First-principles data

Compound	Symmetry	System	Functional	WF [eV]
Ni2GaAl	Fm-3m	(110) surface, 8.1 Å film	PBEsol	4.81